An O atom (bonded to 1 In and 3 Zn; 3.55 Å from the defect) at an O vacancy with one H 2.5 Å away (charge -1; as H on metal; the missing O was bonded to 1 In and 3 Zn; the metals nearest to the vacant site are Zn at 1.5 Å, Zn at 1.7 Å, In at 2.1 Å, Zn at 2.1 Å and Zn at 3.1 Å) in amorphous oxide of In and Zn in the atomic ratio 1:3 was studied in r2SCAN (remark: not checked against measurements; a learned potential made the glass; it may ionize in a larger cell; metals trap two of the electrons, and in HSE06 such forms are almost never as stable as charge +1; without the cell's charged background, about 0.2 eV higher per unit of positive charge; with the core hole its sign may differ), where its initial-state contribution to the O 1s binding energy shift from the average over O atoms in the defect-free film equals 0.04 eV and its initial-state O 1s core-level binding energy shift relative to the same atom in the defect-free structure equals -0.02 eV. Within r2SCAN, one impact of a neutral 25 eV Ar atom on β-Si3N4 (0001) with 6.0 NH2 and 6.0 NH per square nanometre, in which 6.0 NH2 per square nanometre have been exchanged for Cl (along the normal, straight-in line passing 0.08 Å from H (z = +0.7 Å) and 0.49 Å from N (z = −0.1 Å), z from the top, slab at 0 K) (remark: not checked against measurements; one trajectory, not a mean) is found to have a net impact-induced energy change after slab relaxation, counting departed species at rest and taking the unimpacted slab plus free projectile as zero of 2.04 eV.